Simulation summary

cubic AgCu4Mg (space group No. 216) was studied in r²SCAN, where its ε″ (interband, 0.5 eV) equals 110, its ε″ (interband, 0.75 eV) equals 88, its ε″ (interband, 1 eV) equals 36, its ε″ (interband, 1.25 eV) equals 18, its ε″ (interband, 1.5 eV) equals 9.4 and its ε″ (interband, 2 eV) equals 7.0.

tetragonal GaZn3Ag4Sr2 (space group No. 115) was studied in r²SCAN, where its ε″ (interband, 0.5 eV) equals 110, its ε″ (interband, 0.75 eV) equals 63, its ε″ (interband, 1 eV) equals 42, its ε″ (interband, 1.25 eV) equals 32, its ε″ (interband, 1.5 eV) equals 24 and its ε″ (interband, 2 eV) equals 11.

tetragonal RuFeVTi (space group No. 99) was studied in r²SCAN, where its ε″ (interband, 3 eV) equals 30 and its ε″ (interband, 5 eV) equals 12.

monoclinic IrNiTe4 (space group No. 10) was studied in r2SCAN+rVV10, where its ε″ (interband, 0.5 eV) equals 42, its ε″ (interband, 0.75 eV) equals 38, its ε″ (interband, 1 eV) equals 36, its ε″ (interband, 1.25 eV) equals 29, its ε″ (interband, 1.5 eV) equals 25 and its ε″ (interband, 2 eV) equals 21.

Sr2RuAgN (space group P4/mmm) was studied in r²SCAN, where its ε″ (interband, 3 eV) equals 6.2 and its ε″ (interband, 5 eV) equals 4.2.

Within r²SCAN, cubic ordered RuGa0.5Al0.5 (space group No. 225) is found to have an ε″ (interband, 0.5 eV) of 29, an ε″ (interband, 0.75 eV) of 9.4, an ε″ (interband, 1 eV) of 4.1, an ε″ (interband, 1.25 eV) of 2.3, an ε″ (interband, 1.5 eV) of 1.5 and an ε″ (interband, 2 eV) of 2.9.

Within r²SCAN, hexagonal V4GeAsN2 (space group No. 187) is found to have an ε″ (interband, 0.5 eV) of 47, an ε″ (interband, 0.75 eV) of 43, an ε″ (interband, 1 eV) of 43, an ε″ (interband, 1.25 eV) of 41, an ε″ (interband, 1.5 eV) of 35 and an ε″ (interband, 2 eV) of 21.

Within r²SCAN, monoclinic Zn2Ag5Ca4 (space group No. 10) is found to have an ε″ (interband, 3 eV) of 3.9 and an ε″ (interband, 5 eV) of 3.1.

Within r²SCAN, orthorhombic Ga6InZn6 (space group No. 71) is found to have an ε″ (interband, 0.5 eV) of 270, an ε″ (interband, 0.75 eV) of 168, an ε″ (interband, 1 eV) of 102, an ε″ (interband, 1.25 eV) of 66, an ε″ (interband, 1.5 eV) of 43 and an ε″ (interband, 2 eV) of 24.

rhombohedral Mg9Ca2Sr (space group No. 166) was studied in r²SCAN, where its ε″ (interband, 0.5 eV) equals 66, its ε″ (interband, 0.75 eV) equals 67, its ε″ (interband, 1 eV) equals 41, its ε″ (interband, 1.25 eV) equals 23, its ε″ (interband, 1.5 eV) equals 13 and its ε″ (interband, 2 eV) equals 10.

Within r2SCAN+rVV10, Sc3AsTe3 (space group P63/m) is found to have an ε″ (interband, 3 eV) of 8.6 and an ε″ (interband, 5 eV) of 5.7.

orthorhombic Zr4Sc (space group No. 74) was studied in r²SCAN, where its ε″ (interband, 0.5 eV) equals 95, its ε″ (interband, 0.75 eV) equals 58, its ε″ (interband, 1 eV) equals 37, its ε″ (interband, 1.25 eV) equals 28, its ε″ (interband, 1.5 eV) equals 28 and its ε″ (interband, 2 eV) equals 22.

Within r²SCAN, tetragonal GaMg2BaSi (space group No. 107) is found to have an ε″ (interband, 0.5 eV) of 9.5, an ε″ (interband, 0.75 eV) of 10, an ε″ (interband, 1 eV) of 17, an ε″ (interband, 1.25 eV) of 19, an ε″ (interband, 1.5 eV) of 20 and an ε″ (interband, 2 eV) of 17.

Within r²SCAN, orthorhombic SnZnCa2 (space group No. 38) is found to have an ε″ (interband, 3 eV) of 9.7 and an ε″ (interband, 5 eV) of 6.1.

cubic IrMg3Ba (space group No. 221) was studied in r²SCAN, where its ε″ (interband, 3 eV) equals 9.9 and its ε″ (interband, 5 eV) equals 3.6.

Within r2SCAN+rVV10, TlSe-type In0.5Ga0.5Te is found to have an ε″ (interband, 0.5 eV) of 0.08, an ε″ (interband, 0.75 eV) of 0.34, an ε″ (interband, 1 eV) of 1.3, an ε″ (interband, 1.25 eV) of 2.6, an ε″ (interband, 1.5 eV) of 4.2 and an ε″ (interband, 2 eV) of 9.6.

cubic ZnCuPdRh (space group No. 216) was studied in r²SCAN, where its ε″ (interband, 3 eV) equals 11 and its ε″ (interband, 5 eV) equals 5.3.

Within r²SCAN, LaRh4Sn6 (space group I-42m) is found to have an ε″ (interband, 0.5 eV) of 31, an ε″ (interband, 0.75 eV) of 18, an ε″ (interband, 1 eV) of 14, an ε″ (interband, 1.25 eV) of 11, an ε″ (interband, 1.5 eV) of 15 and an ε″ (interband, 2 eV) of 22.

CuAu6Zn (space group P4/mmm) was studied in r²SCAN, where its ε″ (interband, 3 eV) equals 9.9 and its ε″ (interband, 5 eV) equals 4.7.

Within r²SCAN, TiTa3Mn2 (space group P4/mmm) is found to have an ε″ (interband, 3 eV) of 22 and an ε″ (interband, 5 eV) of 13.

Within r²SCAN, orthorhombic Pd3Sr2AsP2 (space group No. 71) is found to have an ε″ (interband, 3 eV) of 8.0 and an ε″ (interband, 5 eV) of 6.3.

ZrAg2Zn9 (space group R-3m) was studied in r²SCAN, where its ε″ (interband, 3 eV) equals 27 and its ε″ (interband, 5 eV) equals 5.4.

monoclinic Ag3Pd2Sr4 (space group No. 12) was studied in r²SCAN, where its ε″ (interband, 0.5 eV) equals 59, its ε″ (interband, 0.75 eV) equals 48, its ε″ (interband, 1 eV) equals 30, its ε″ (interband, 1.25 eV) equals 19, its ε″ (interband, 1.5 eV) equals 14 and its ε″ (interband, 2 eV) equals 7.9.

Within r²SCAN, hexagonal Ir3Rh3V2 (space group No. 187) is found to have an ε″ (interband, 3 eV) of 31 and an ε″ (interband, 5 eV) of 9.1.